Simulation summary

## Ca2ZnGa3 (space group Cm)
r2SCAN results
modulus of rigidity (G): 42 GPa
Young's modulus (Y): 102 GPa

## Mn2ScO4 (space group Imma)
r2SCAN results
modulus of rigidity (G): 53 GPa
Young's modulus (Y): 142 GPa

## Ag2SrSiS4 (space group I222)
r2SCAN results
modulus of rigidity (G): 20 GPa
Young's modulus (Y): 52 GPa

## AlVO3 (space group R-3)
r2SCAN+U results
modulus of rigidity (G): 115 GPa
Young's modulus (Y): 297 GPa

## Cd3O2S (space group Cc)
r2SCAN+rVV10 results
modulus of rigidity (G): 14 GPa
Young's modulus (Y): 40 GPa

## AlIn10CdHf4 (space group P4mm)
r2SCAN+rVV10 results
modulus of rigidity (G): 53 GPa
Young's modulus (Y): 132 GPa

## La5Sb3 (space group P63/mcm)
r2SCAN results
modulus of rigidity (G): 30 GPa
Young's modulus (Y): 77 GPa

## V4MgO10 (space group P-1)
r2SCAN+U results
modulus of rigidity (G): 47 GPa
Young's modulus (Y): 122 GPa

## MgLaCa (space group P4/nmm)
r2SCAN+rVV10 results
modulus of rigidity (G): 17 GPa
Young's modulus (Y): 42 GPa

## Al4BaSe7 (space group Pc)
PBEsol results
modulus of rigidity (G): 15 GPa
Young's modulus (Y): 38 GPa

## Ba3O2Br (space group P21/m)
r2SCAN results
modulus of rigidity (G): 10 GPa
Young's modulus (Y): 26 GPa

## La2AlGe2 (space group C2/c)
r2SCAN results
modulus of rigidity (G): 44 GPa
Young's modulus (Y): 109 GPa

## Ta5H3 (space group P1)
r2SCAN results
modulus of rigidity (G): 63 GPa
Young's modulus (Y): 173 GPa

## Co2Nb3Si (space group Fd-3m)
r2SCAN results
modulus of rigidity (G): 61 GPa
Young's modulus (Y): 166 GPa

## Th5SbTe4 (space group P4/mmm)
r2SCAN+rVV10 results
modulus of rigidity (G): 56 GPa
Young's modulus (Y): 139 GPa

## BeGeAs2 (space group I-42d)
r2SCAN+rVV10 results
modulus of rigidity (G): 59 GPa
Young's modulus (Y): 141 GPa

## Sc3AsTe2 (space group C2/m)
PBEsol results
modulus of rigidity (G): 44 GPa
Young's modulus (Y): 111 GPa

## FeZnGe2O6 (space group C2/c)
r2SCAN+U results
modulus of rigidity (G): 51 GPa
Young's modulus (Y): 132 GPa

## Y2BaO4 (space group Pnma)
r2SCAN+rVV10 results
modulus of rigidity (G): 65 GPa
Young's modulus (Y): 166 GPa
observed: Young's modulus = 108 GPa (orthorhombic)

## In2Zn3Te6 (space group R3)
r2SCAN+rVV10 results
modulus of rigidity (G): 19 GPa
Young's modulus (Y): 50 GPa

## Bi2ZnO4 (space group C2/m)
r2SCAN+rVV10 results
modulus of rigidity (G): 33 GPa
Young's modulus (Y): 85 GPa

## La2Zn5Sn (space group Amm2)
r2SCAN+rVV10 results
modulus of rigidity (G): 42 GPa
Young's modulus (Y): 105 GPa

## Ti3Y2O9 (space group Pnma)
r2SCAN results
modulus of rigidity (G): 101 GPa
Young's modulus (Y): 256 GPa

## AlPrLa (space group P63/mmc)
r2SCAN results
modulus of rigidity (G): 17 GPa
Young's modulus (Y): 46 GPa